First-principles data

Al5As2P2Sb (0 1 0) [#44], 8.1 Å film by PBEsol -> electron affinity 4.4 eV
TaPbSe2 [P-6m2], (11-20) surface, 10.2 Å film by AM05 (remark: doubtful) -> N(E) within ~0.2 eV of E_F 0.345 states/eV per atom
Ca2F6Sr (10-10) [#164], 10.2 Å film by r2SCAN -> surface energy 0.8 J m-2
ZnCd3As8 [C222] by PBEsol (remark: doubtful: the gap is so narrow that the bands may be inverted) -> conduction-band effective mass 0.20 m_e
BiCa6N2Si [#225], neutral calcium vacancy, 40-atom cell, from the pure elements by SevenNet-0 (machine-learned potential) -> defect formation enthalpy ΔH_f 3.0 eV
VWN2 [Imm2], (100) surface, 4.2 Å film by PBE -> E_vac − E_F 4.1 eV
FePtPd2Ni4 [Pmm2], neutral Ni vacancy (site 4 of 4), under -0.5% of biaxial strain in the (010) plane ({100} on the underlying tetragonal axes), 32-atom cell, from the pure elements by PET-OMat-S (machine-learned potential) -> defect formation enthalpy ΔH_f 1.3 eV
fcc Ni (3 1 1), 14.5 Å film by LDA -> mean NN distance 2.383 angstrom, separation of the film's two opposite outermost atomic planes 13.19 angstrom, minimum distance between any two atoms 2.343 angstrom
N4NbSc2Ta [#187] by PET-OMat-S (machine-learned potential) -> second-order elastic constant C44 189.1 GPa, Poisson's ratio (Voigt–Reuss–Hill average) 0.198, polycrystalline longitudinal elastic wave velocity v_l 8.010 km s⁻¹, speed of sound (shear waves, polycrystal) 4.915 km s⁻¹, θ_D^el 727.5 K
ordered Al0.5Ga0.5As (1 1 0) [#123], 13.4 Å film by SCAN (remark: doubtful: it includes the strain energy of another functional's geometry) -> surface energy 0.5 J m-2
Ag2C2MgO6 [#2] by PBEsol -> calculated energy gap 1.3 eV
C2GePb3 (11-20) [#156], 8.0 Å film by PBE -> surface energy 0.5 J m-2